Sr2Ag4ZnAl3 (P-4m2, no. 115) by DFT-r2SCAN => bulk elastic modulus 62 GPa